SiH3-elimination step cyclo[CH(SiH3)CHCHCHCH]* → (Cp)* + SiH3* on a Mo/Si-terminated tetragonal MoSi2(110) slab | rev-vdW-DF2 (remark: the barrier may be far too high, as the path may not begin at the reactant's lowest pose) | stretched Si-C bond length in the TS geometry (bond breaking): 2.30 Å | modulus of the imaginary harmonic frequency of the transition structure on a rigid slab: 166 1/cm | net Bader charge of the adsorbate at the transition state: -1.35 e | ZPE correction to the forward barrier: -0.10 eV